Simulation summary

Cs2RbInP2 (#72), substitutional Ba impurity at the Cs site by DD-RSH-CAM => (1+/0) CTL above the VBM 1.89 eV, (1+/0) CTL below the CBM 0.03 eV
strontium tin oxide (#74), substitutional Co impurity at the Sn site by r2SCAN with HSE06 band edges (remark: further charges may be stable; The perfect crystal gains by a distortion that a defect or a carrier set off in another calculation, so it is probably unstable at 0 K, and these numbers are for the undistorted form) => (2+/1+) CTL above the VBM 0.59 eV, (2+/1+) CTL below the CBM 2.88 eV, (1+/0) CTL above the VBM 1.18 eV, (1+/0) CTL below the CBM 2.29 eV, (0/1-) CTL above the VBM 1.73 eV, (0/1-) CTL below the CBM 1.74 eV
Mg3Sb2 (P-3m1), Sc on Mg's site, site 1a at 0 0 0 by HSE06 hybrid DFT => (1+/0) CTL above the VBM 0.55 eV, (1+/0) CTL below the CBM 0.07 eV
LaSb3Te6 (#11), substitutional Sn impurity at the Sb site, site 2e at 0.61 0.25 0.14 by r2SCAN+rVV10 with HSE06 band edges => (0/1-) CTL above the VBM 0.01 eV, (0/1-) CTL below the CBM 0.83 eV
YScO3 (P63cm), O vacancy, site 6c at 0.36 0 0.44 by r2SCAN with HSE06 band edges (remark: further charges may be stable) => (2+/1+) CTL above the VBM 3.33 eV, (2+/1+) CTL below the CBM 1.54 eV, (1+/0) CTL above the VBM 4.32 eV, (1+/0) CTL below the CBM 0.56 eV
zinc-blende GaAs (F-43m), Ga on As's site by HSE06 hybrid DFT => (1+/0) CTL above the VBM 0.20 eV, (1+/0) CTL below the CBM 1.15 eV, (0/1-) CTL above the VBM 0.44 eV, (0/1-) CTL below the CBM 0.91 eV, (1-/2-) CTL above the VBM 0.71 eV, (1-/2-) CTL below the CBM 0.63 eV
baddeleyite-type hafnium(IV) oxide, substitutional Zr impurity at the Hf site next to a substitutional Sr impurity at the Hf site by PBE0 (remark: the host may rearrange around Sr_Hf–Zr_Hf(+2); the host may rearrange around Sr_Hf–Zr_Hf(+1)) => (2+/1+) CTL above the VBM 0.66 eV
GeTa2O6 (#9), native Ta interstitial by HSE06 hybrid DFT (remark: further charges may be stable) => (5+/3+) CTL above the VBM 2.05 eV, (5+/3+) CTL below the CBM 1.24 eV, (3+/2+) CTL above the VBM 2.40 eV, (3+/2+) CTL below the CBM 0.90 eV, (2+/1+) CTL above the VBM 2.72 eV, (2+/1+) CTL below the CBM 0.58 eV
β-gallium monosulfide, substitutional N impurity at the S site by r2SCAN+rVV10 with HSE06 band edges => (0/1-) CTL above the VBM 0.62 eV, (0/1-) CTL below the CBM 1.71 eV
La3CuGeS7 (#173), substitutional Al impurity at the Ge site by r2SCAN with HSE06 band edges (remark: further charges may be stable) => (0/1-) CTL above the VBM 0.42 eV, (0/1-) CTL below the CBM 2.29 eV
BaTe2O6 (#63), O vacancy, site 16h at 0.24 0.11 0.04 by r2SCAN with HSE06 band edges (remark: further charges may be stable) => (2+/0) CTL above the VBM 1.51 eV, (2+/0) CTL below the CBM 1.82 eV, (0/2-) CTL above the VBM 2.13 eV, (0/2-) CTL below the CBM 1.20 eV
MgHg3S4 (P-43m), La on Hg's site by DD-RSH-CAM => (1+/0) CTL above the VBM 1.71 eV, (1+/0) CTL below the CBM 0.00 eV